First-principles data

Calculations on trigonal ordered Ge0.875Si0.125 (space group P3m1, #156) (uniaxial strain ε = -0.75% along [11-20]) with r2SCAN0 yield a calculated minimum direct band gap of 1.593 eV.